Q: What does r²SCAN give for Nb3B2S (P63/mmc)?
A: The average net Bader charge per Nb atom is 1.43 e, the average net Bader charge per B atom is -1.54 e and the average net Bader charge per S atom is -1.22 e.

Q: What does r²SCAN give for layered LiRhO2 (R-3m)?
A: The average net Bader charge per Li atom is 0.91 e, the average net Bader charge per Rh atom is 1.29 e and the average net Bader charge per O atom is -1.10 e.

Q: What does r²SCAN give for RhPd2In4 (I4/mmm)?
A: The average net Bader charge per Rh atom is -0.76 e, the average net Bader charge per Pd atom is -0.68 e and the average net Bader charge per In atom is 0.53 e.

Task: estimate the r²SCAN result for LaNiCuGa2 (P4/nmm).
Answer: average net Bader charge per La atom 1.54 e, average net Bader charge per Ni atom -0.53 e, average net Bader charge per Cu atom -0.62 e and average net Bader charge per Ga atom -0.19 e

Q: What does r²SCAN give for SrScGa (P4/nmm)?
A: The average net Bader charge per Sr atom is 0.86 e, the average net Bader charge per Sc atom is 1.24 e and the average net Bader charge per Ga atom is -2.09 e.

Task: estimate the r²SCAN result for InVO4-I.
Answer: average net Bader charge per In atom 2.07 e, average net Bader charge per V atom 2.30 e and average net Bader charge per O atom -1.09 e

Q: What does r²SCAN give for ScPt5Zn4 (P4/mmm)?
A: The average net Bader charge per Sc atom is 1.62 e, the average net Bader charge per Pt atom is -0.85 e and the average net Bader charge per Zn atom is 0.66 e.

Q: What does r2SCAN+U give for NaCaFeF6 (P321)?
A: The average net Bader charge per Na atom is 0.91 e, the average net Bader charge per Ca atom is 1.71 e, the average net Bader charge per Fe atom is 2.14 e and the average net Bader charge per F atom is -0.79 e.

Task: estimate the r2SCAN+rVV10 result for Sr2LaSb2 (P-3m1).
Answer: average net Bader charge per Sr atom 1.27 e, average net Bader charge per La atom 1.57 e and average net Bader charge per Sb atom -2.05 e

Q: What does r²SCAN give for FeCu5 (C2/m)?
A: The average net Bader charge per Fe atom is 0.33 e and the average net Bader charge per Cu atom is -0.07 e.

Task: estimate the r²SCAN result for Y4AuTeS2 (P2/m).
Answer: average net Bader charge per Y atom 1.73 e, average net Bader charge per Au atom -2.02 e, average net Bader charge per Te atom -1.51 e and average net Bader charge per S atom -1.69 e

Q: What does r²SCAN give for Ca3Au4Al2 (C2/m)?
A: The average net Bader charge per Ca atom is 1.43 e, the average net Bader charge per Au atom is -1.80 e and the average net Bader charge per Al atom is 1.45 e.

Task: estimate the r2SCAN+rVV10 result for KBi (P21/c).
Answer: average net Bader charge per K atom 0.75 e and average net Bader charge per Bi atom -0.75 e

Task: estimate the r2SCAN+rVV10 result for C24H12B2N4S4 (P-1).
Answer: average net Bader charge per C atom 0.15 e, average net Bader charge per H atom 0.09 e, average net Bader charge per B atom 1.16 e, average net Bader charge per N atom -1.23 e and average net Bader charge per S atom -0.50 e

Q: What does r2SCAN+rVV10 give for Ca2SnBi6 (C2/m)?
A: The average net Bader charge per Ca atom is 1.35 e, the average net Bader charge per Sn atom is -0.37 e and the average net Bader charge per Bi atom is -0.39 e.

Q: What does r²SCAN give for Ra2Ge (Pnma)?
A: The average net Bader charge per Ra atom is 1.07 e and the average net Bader charge per Ge atom is -2.14 e.

Task: estimate the r²SCAN result for Ti3VGa2 (Cmmm).
Answer: average net Bader charge per Ti atom 0.94 e, average net Bader charge per V atom -0.05 e and average net Bader charge per Ga atom -1.39 e

Q: What does r²SCAN give for EuNi2Cu3 (P6/mmm)?
A: The average net Bader charge per Eu atom is 1.32 e, the average net Bader charge per Ni atom is -0.32 e and the average net Bader charge per Cu atom is -0.23 e.

Task: estimate the r2SCAN+rVV10 result for Rb3Sc3PaS8 (R-3m).
Answer: average net Bader charge per Rb atom 0.81 e, average net Bader charge per Sc atom 1.89 e, average net Bader charge per Pa atom 2.22 e and average net Bader charge per S atom -1.29 e

Task: estimate the r2SCAN+rVV10 result for K4InCl5 (C2/m).
Answer: average net Bader charge per K atom 0.85 e, average net Bader charge per In atom 0.77 e and average net Bader charge per Cl atom -0.83 e

Task: estimate the r2SCAN+rVV10 result for Cs6Au2IBr3 (C2/m).
Answer: average net Bader charge per Cs atom 0.81 e, average net Bader charge per Au atom -0.79 e, average net Bader charge per I atom -0.80 e and average net Bader charge per Br atom -0.83 e

Task: estimate the r²SCAN result for Hf2MnCo5B2 (P4/mbm).
Answer: average net Bader charge per Hf atom 1.66 e, average net Bader charge per Mn atom 0.43 e, average net Bader charge per Co atom -0.49 e and average net Bader charge per B atom -0.64 e

Task: estimate the r²SCAN result for SrIn2Ge2 (P-3m1).
Answer: average net Bader charge per Sr atom 1.40 e, average net Bader charge per In atom 0.37 e and average net Bader charge per Ge atom -1.07 e

Task: estimate the r²SCAN result for CeAsSe (Pnma).
Answer: average net Bader charge per Ce atom 1.74 e, average net Bader charge per As atom -0.55 e and average net Bader charge per Se atom -1.19 e